Task: estimate the PBEsol result for Ti5Pd (Cmmm).
Answer: bulk modulus 133 GPa

Q: What does r2SCAN give for trigonal VW3Si2C6 (P3m1, trigonal) (at 5 GPa)?
A: The change in volume is -2.058 %.

Q: What does LDA give for rhombohedral bismuth gallium aluminum antimonide (Bi2Ga2AlSb5) (R3m, rhombohedral) (remark: doubtful: it includes the strain energy of another functional's geometry)?
A: The formation energy is 0.11 eV per atom.

Q: What does PBEsol give for orthorhombic Mg-Ga compound MgGa (Cmmm, orthorhombic)?
A: The density of states within about 0.4 eV of the Fermi level is 0.346 states/eV per atom.

Q: What does HISS give for tetragonal Zr-Pt-Ag compound ZrPtAg (I4mm, tetragonal) (remark: without LO-TO splitting)?
A: The highest zone-center phonon is 213 cm⁻¹.

Q: What does LDA give for Ti3Zn2NiInAl2 (Amm2)?
A: The calculated band gap is 0.00 eV.

Q: What does r²SCAN+D3(BJ) give for tetragonal ordered Ba3In0.5Ga0.5O5 (I-42m, tetragonal) (under biaxial strain of +3% in the (001) plane)?
A: The density of states within about 0.4 eV of the Fermi level is 1.121 states/eV per atom, the energy relative to the unstrained cell is 9.758 meV/atom and the mean in-plane stress, positive in tension is 2.800 GPa.

Q: What does HSE06 give for tetragonal aluminium monoxide (I4/mmm, tetragonal)?
A: The calculated band gap is 3.66 eV.

Q: What does AM05 give for hexagonal nickel carbide (Ni2C) (P-62m, hexagonal) (with the lattice vectors of Ni2B)?
A: The density of states within about 0.2 eV of the Fermi level is 0.423 states/eV per atom.

Task: estimate the rev-vdW-DF2 result for RhSn2 (Fm-3m) (+2% biaxial strain in the (001) plane) (remark: without LO-TO splitting).
Answer: highest zone-center phonon 141 cm⁻¹

Q: What does PBEsol give for monoclinic Ba2CN2Br2 (C2/m, monoclinic) (under biaxial strain of -1.5% in the (001) plane)?
A: The static dielectric constant is 8.1.

Task: estimate the PBEsol result for monoclinic iron germanide (Fe9Ge) (C2/m, monoclinic) (at 10 GPa).
Answer: volume 10.6 Å³ per atom